formula, space group, case, functional, conduction band minimum below the vacuum level [eV]
(001)-oriented monoclinic RbCuTe₃ surface, C2/c, 3.8 Å film, PBEsol, 4.2
(010)-oriented orthorhombic La₂SnO₅ surface, Pbam, 9.7 Å film, r2SCAN+rVV10, 1.6
(001)-oriented orthorhombic Sr₃SeTe₂ surface, Immm, 13.8 Å film, HSE06, 2.5
(112̄0)-oriented rhombohedral NaLuPo₂ surface, R3̄m, 8.8 Å film, PBEsol, 3.4